crystal, space group, method, d_NN(U–Se) [Å], d_NN(Tl–Se) [Å]
UTl4Se4, C2/m, r2SCAN+rVV10, 2.80, 3.00